Computed values

## CaCoS2O8 (C2/m, monoclinic), uniaxial strain ∥ [100]: -0.5%
DFT (PBEsol) results
volume: 12.2 Å³ per atom

## BaLi2Si (P63/mmc, hexagonal)
DFT (r2SCAN) results
density: 3.058 g/cm³
mean distance to the nearest neighbour: 2.767 Å
lattice constant a: 4.559 Å
lattice constant c: 10.82 Å
mean distance from the Li site to its 6 nearest neighbours: 2.701 Å
experiment: BaLi2Si (Pmmn): density = 2.99 g/cm³ (X-ray density)

## YCuTe2 (P-3m1, trigonal)
DFT (PBEsol) results
elastic constant C44: 30.83 GPa
Poisson's ratio (Hill average): 0.316
longitudinal speed of sound in a polycrystal: 3.792 km/s
transverse speed of sound in a polycrystal: 1.968 km/s
elastic Debye temperature: 225.4 K

## Al2Co5Ni (I4/mmm, tetragonal), lattice fixed to that of Fe2Co5Ni
DFT (PBEsol) results
density of states within about 0.2 eV of the Fermi level: 1.406 states/eV per atom
spin polarisation near the Fermi level: -63.24 %
largest spin moment on one atom: 1.264 μB
magnetocrystalline anisotropy (positive for an easy axis): -0.031 meV/atom
magnetocrystalline anisotropy per volume (positive for an easy axis): -0.466 MJ/m³
orbital moment of the most magnetic element: 0.071 μB

## Mo3C2 (P4/mbm, tetragonal)
hybrid DFT (HSE06) results
density of states within about 0.2 eV of the Fermi level: 0.496 states/eV per atom

## RuCo6Ni (P4/mmm, tetragonal)
AM05 results
net magnetic moment: 1.27 μB per atom

## Pd2AgSb (P4/mmm, tetragonal)
MACE-MPA-0 (machine-learned potential) results
elastic constant C44: 37.52 GPa
Poisson's ratio (Hill average): 0.407
longitudinal speed of sound in a polycrystal: 3.650 km/s
transverse speed of sound in a polycrystal: 1.447 km/s
elastic Debye temperature: 187.6 K

## LiAlZr2O6 (Pmm2, orthorhombic)
DFT (r2SCAN) results
remark: doubtful
hole mass (harmonic mean over directions): 1.811 m_e

## KIBr2 (R-3m)
PBEsol+D3 results
remark: without LO-TO splitting
highest zone-center phonon frequency: 174 cm⁻¹

## HoInSe2 (R-3m, rhombohedral)
AM05+U results
net magnetic moment: 0.91 μB per atom

## FePt (iron platinum) (R-3m, rhombohedral)
PBEsol+DMFT results
largest lasting moment of a d shell in the paramagnet: 2.660 μB
largest instantaneous moment of a d shell: 2.853 μB

## GeSi2O6 (C222, orthorhombic), biaxially strained by -0.8% in the (001) plane
rigid-ion Morse (force field) results
volume: 14.8 Å³ per atom

## NiO (nickel oxide) (R-3m, rhombohedral), uniaxial strain ∥ [1-100]: +0.75%
RS-DDH results
largest spin moment on one atom: 1.583 μB
experiment: unstrained NiO (rhombohedral, R-3m): ordered moment = 2 μB (for Ni, neutron diffraction)

## CuBi2F8 (C2/m, monoclinic)
DFT (r2SCAN) results
largest spin moment on one atom: 0.788 μB

## LuAlH4F2 (I4/mmm)
hybrid DFT (HSE06) results
remark: doubtful
hole mass (harmonic mean over directions): 0.670 m_e

## Hf2SnS5Te (P3m1, trigonal), biaxially strained by +1.5% in the (0001) plane
HSE06+D3(BJ) results
computed band gap: 0.00 eV